## the aqueous cleavage of the Zr-N bond of Zr(OH)3-NHZr(OH)3 (a cluster model of the oxidised surface of a nitride of Zr) by HCl, 3 further explicit waters, etchant at 1 mol/L, its parts already together, a path on which the metal first binds the new group
LC-ωPBE-D3(BJ)/SMD//B3LYP-D4 results
remark: this method missed its lab check; includes the metal's uptake of water; the metal may hold too few waters; forms with a further bridge, which can be much lower, were left out
Gibbs energy of the Zr–N cleavage transition state (TS2) at 25 °C measured from the reactants at infinite separation: -138.3 kJ/mol

## HO2⁻-mediated oxidation of the Si-C linkage of Si(OH)2F-CH3 (cluster model of low-k OSG) in water, 3 additional explicit water molecules, 1 M etchant, stepwise oxidation
ωB97M-V/C-PCM//B3LYP-D4 results
remark: this method missed its lab check; probably too high, as this functional overestimates saddles with a long O-O bond
relative free energy of the second TS (reference: separated reactants), C–O bond forming as the Si–C and O–O bonds break, with transfer of H, 25 °C: 109.1 kJ/mol

## oxidation of the Ge–Si bond in GeH3-SiH3 (a cluster model of SiGe) by aqueous H2O2 in the presence of F⁻, 3 extra explicit H2O, preassociated etchant at 1 mol/L, multistep oxidation
PBE0-D3(BJ)/SMD//B3LYP-D4 results
remark: this method missed its lab check; no saddle was found, so a constrained structure stands in for it
Gibbs energy of the Ge–Si cleavage transition state (TS2) at 25 °C measured from the reactants at infinite separation: 67.9 kJ/mol

## the aqueous cleavage of the Si-N bond of Si(CH3)(OH)2-NHSiH3 (a cluster model of SiCN) by H3PO4 with H3O⁺, 3 further explicit waters, etchant at 1 mol/L, its parts already together, associative path
LC-ωPBE-D3(BJ)/SMD//B3LYP-D4 results
remark: this method missed its lab check; in ωB97M-V/SMD it lies below a neighboring minimum, so is no barrier from that side
Gibbs energy of the Si–N cleavage transition state (TS2) at 25 °C measured from the reactants at infinite separation: 13.5 kJ/mol

## water-induced Si–O bond scission in aqueous Si(OH)3-OSi(OH)2F (a molecular model of SiO2), 3 additional explicit water molecules, pure water, associative mechanism
ωB97M-V/SMD//B3LYP-D4 results
remark: this method missed its lab check; in ωB97M-V/SMD it lies below a neighboring minimum, so is no barrier from that side
relative free energy of the second transition structure (H transfer) at 25 °C, with the sum of the isolated reactants set to zero: 71.4 kJ/mol
Gibbs free energy change from the isolated reactants to the third transition state (coupled Si-O cleavage and H transfer) at 25 °C: 71.5 kJ/mol

## Si–O bond cleavage in Si(OSiH3)2(OH)-OH (SiO2 cluster model) by HF with H3PO4 in aqueous solution, associative mechanism, 3 additional explicit waters, preformed etchant complex at 1 mol/L
ωB97M-V/C-PCM//B3LYP-D4 results
remark: this method missed its lab check; in ωB97M-V/SMD it lies below a neighboring minimum, so is no barrier from that side
relative free energy of the second transition structure (H transfer) at 25 °C, with the sum of the isolated reactants set to zero: 29.3 kJ/mol

## aqueous cleavage of the In-O bond of In(OH)2(H2O)-OGa(OH)2(H2O) (a cluster model of an oxide of In, Ga, Zn or Sn, such as IGZO or ITO) by HF with H3O⁺, microsolvated by 3 additional H2O, c(preassociated etchant) = 1 mol/L, entering ligand first adds to the metal center
r2SCAN-D4/SMD//B3LYP-D4 results
remark: this method missed its lab check; includes the metal's uptake of water; the metal may hold too few waters; forms with a further bridge, which can be much lower, were left out
Gibbs energy of the In–O cleavage transition state (TS2) at 25 °C measured from the reactants at infinite separation: -82.5 kJ/mol

## Al–O bond cleavage in Al(OH)F(H2O)-OAl(OH)2(H2O) (a cluster model of Al2O3) by HCl in aqueous solution, microsolvated by 3 additional H2O, c(preassociated etchant) = 1 mol/L, entering ligand first adds to the metal center
r2SCAN-D4/SMD//B3LYP-D4 results
remark: this method missed its lab check; includes the metal's uptake of water; the metal may hold too few waters; forms with a further bridge, which can be much lower, were left out
Gibbs energy of the Al–O cleavage transition state (TS2) at 25 °C measured from the reactants at infinite separation: -1.1 kJ/mol